| formula | system | theory | remark | thermochemical reaction threshold ΔE(0 K) [eV] |
|---|---|---|---|---|
| gas-phase dissociative ionization e⁻ + SnCl3(NHtBu) → SnCl3 + NHtBu⁺ (rearranged) + 2 e⁻ | - | r2SCAN-D4//ωB97X-D3(BJ) | not checked against measurements | 7.62 |
| gas-phase dissociative electron attachment e⁻ + Te(vinyl) → Te⁻ + C2H3 | - | r2SCAN-D4//ωB97X-D3(BJ) | not checked against measurements | 0.64 |
| F⁻ formation from gaseous FCN by electron-induced ion-pair dissociation, leaving CN⁺ | parent molecule: cyanogen fluoride | r2SCAN-D4//ωB97X-D3(BJ) | not checked against measurements | 15.91 |
| the gas-phase dissociative ionization e⁻ + TaCl3(NH2) → TaCl2(NH2)⁺ + Cl + 2 e⁻ | - | B2GP-PLYP-D3(BJ)//ωB97X-D3(BJ) | not checked against measurements | 11.34 |
| gas-phase DI channel e⁻ + ScHCl2 → 2e⁻ + ScCl2⁺ + H | - | r2SCAN-D4//ωB97X-D3(BJ) | not checked against measurements | 9.91 |
| dissociative electron attachment to gas-phase MoO2I2 yielding I⁻ and MoO2I | - | ωB97M-V//ωB97X-D3(BJ) | not checked against measurements | -0.27 |
| dissociative electron attachment to gas-phase MnH(CO)4 yielding H⁻ and Mn(CO)4 | - | PBE0-D3(BJ)//ωB97X-D3(BJ) | not checked against measurements; a ground state's spin is unsure | 1.98 |
| gas-phase EI fragmentation pathway NH2I + e⁻ → NH2 + I⁺ + 2e⁻ | - | PBE0-D3(BJ)//ωB97X-D3(BJ) | not checked against measurements | 12.16 |
| the gas-phase dissociative electron attachment e⁻ + NbCl5(OH2) → NbCl4(OH2)⁻ + Cl | - | r2SCAN-D4//ωB97X-D3(BJ) | not checked against measurements | 0.86 |
| formation of the NH2⁺/MoF4⁻ ion pair in electron collisions with free MoF4(NH2) molecules | - | PBE0-D3(BJ)//ωB97X-D3(BJ) | not checked against measurements | 11.71 |
| the gas-phase dissociative electron attachment e⁻ + AlMeCl → AlCl + CH3⁻ | - | PBE0-D3(BJ)//ωB97X-D3(BJ) | not checked against measurements | 1.64 |
| gas-phase dissociative electron attachment e⁻ + InH(NEt2) → InH⁻ + NEt2 | - | CCSD(T)//ωB97X-D3(BJ) | not checked against measurements | 0.81 |